Computed values

Calculations on the reaction O-Si(OH)(OEt)2* + H2O → O-Si(OH)2(OEt)* + EtOH (co-reactant's ligand exchange; following O-H* + Si(OEt)4 → O-Si(OEt)3* + EtOH and then O-Si(OEt)3* + H2O → O-Si(OH)(OEt)2* + EtOH; the grafted Si is bonded to one O of the surface) on hydroxylated α-cristobalite SiO<sub>2</sub>(101) (single silanols, 4.9 OH/nm²) (cell area 1.63 nm²) with r2SCAN+rVV10 (remark: charges from the smooth valence density) yield a net charge on the reacting Si atom from Bader analysis of the transition state of 3.24 e.